Computed values

formula & space group & case & experiment & functional & remark & ionization potential (IP) [eV] \\
\hline
rhombohedral Se2Sn & R-3m & ultrathin sheet, 2 layers & - & r2SCAN meta-GGA & - & 6.33 \\
S3Sn2 & - & neutral Sn-on-S antisite defect (3-fold site) in a sheet, 30-atom cell & - & HISS & doubtful & 5.72 \\
AlO3Sc & - & (010) surface slab, about 8 Å thick (on the ordered crystal's own axes), with Ga for the outermost Sc & - & HSE06 hybrid DFT & - & 7.41 \\
tetragonal LiNbO6W & P-421m & (100)-oriented surface, 7.0 Å film & - & optPBE-vdW & - & 7.93 \\
BiLiSn3Te5 & - & (11-20) surface slab, about 9 Å thick (on the ordered crystal's own axes), with Ge for the outermost Sn & - & PBEsol+D3(BJ) & - & 4.51 \\
orthorhombic HfMn2O8W & Cmmm & (010)-oriented surface, 3.5 Å film & - & DFT (PBEsol) & not the ground state & 7.04 \\
tetragonal OZn & I4/m & (110)-oriented surface, 11.6 Å film & OZn (P63mc): ionisation energy 7.92 eV & DFT (PBEsol) & - & 5.91 \\
rhombohedral CaLa2O6Zr & R-3 & (11-20)-oriented surface, 6.0 Å film & - & DFT-LDA & - & 5.49 \\
ordered WSe0.5Te1.5 & - & ultrathin sheet & - & HSE06 hybrid DFT & doubtful & 5.00 \\
BGaNP & - & substitutional In impurity at the Ga site in a sheet, 1 in 8 & - & WC & - & 5.41 \\
orthorhombic S2Sc2Se & Immm & (100)-oriented surface, 3.7 Å film & - & HSE06 hybrid DFT & - & 6.23 \\
monoclinic BaCrO4Sr & P21/m & (100)-oriented surface, 11.1 Å film & - & HSEsol & - & 4.55 \\
scheelite-type CaMoO4 & - & (101)-oriented surface, 9.5 Å film & - & HSE06 hybrid DFT & - & 7.24 \\
Li2BaSrBi2 & P-3m1 & (11-20) surface, 9.9 Å film & - & r2SCAN meta-GGA & - & 3.42 \\
Sn3Se3S & - & neutral Sn vacancy (next to 1 S and 3 Se) in a sheet, 28-atom cell & - & DFT (PBEsol) & doubtful & 4.94 \\
orthorhombic ClF3PdRb2 & Amm2 & (110)-oriented surface, 3.5 Å film & - & vdW-DF3-opt1 & - & 5.14 \\
orthorhombic F4NiSr & Cmc21 & (010)-oriented surface, 21.5 Å film & - & HSE06 hybrid DFT & not the ground state & 7.77 \\
tetragonal ordered In0.2Al0.8N & I-4 & (100)-oriented surface, 10.6 Å film & - & MGGAC & - & 6.19 \\
TiSn3S7Se & Pm & sheet, 1 layer & - & r2SCAN+D3(BJ) & - & 6.43 \\
orthorhombic ordered CdS0.2Te0.8 & Imm2 & (100)-oriented surface, 6.7 Å film & - & HSE06 hybrid DFT & - & 5.87 \\
Al2As2InN & - & (11-20) surface slab, about 8 Å thick (on the ordered crystal's own axes) & - & PBEsol+D3(BJ)-ATM+SOC & - & 5.32 \\
CaCdCs2I6 & - & (10-10) surface slab, about 7 Å thick & - & TASK & - & 5.76 \\
SnPtSSe3 & Cm & sheet, 2 layers & - & vdW-DF2 & doubtful & 6.19 \\
monoclinic MoO4Zn & C2/c & ultrathin sheet, 2 layers & - & vdW-DF-C09 & - & 7.75 \\
orthorhombic PtSSn & Pca21 & (100)-oriented surface, 12.2 Å film & - & r2SCAN meta-GGA & - & 4.85 \\
rhombohedral AgScTe2 & R3m & (11-20)-oriented surface, 8.4 Å film & - & mBEEF & - & 5.65 \\
cubic B6Ba & Pm-3m & (311)-oriented surface, 5.1 Å film & - & HSE06 hybrid DFT & - & 3.14 \\
half-Heusler CoGeNb & - & (110)-oriented surface, 14.0 Å film & - & HISS & - & 4.49 \\
NaYTl2Cl6 & R-3 & (11-20) surface, 3.8 Å film & - & DFT (PBEsol) & - & 6.24 \\
monoclinic HgLiTe2Tl & C2/m & (110)-oriented surface, 8.6 Å film & - & N12 & - & 4.53 \\
monoclinic AlInTe3 & P21/c & (010)-oriented surface, 12.2 Å film & - & mBEEF & - & 6.00 \\
monoclinic BiSe2 & C2/m & ultrathin sheet, 3 layers & - & HSE06+D3 & - & 5.23 \\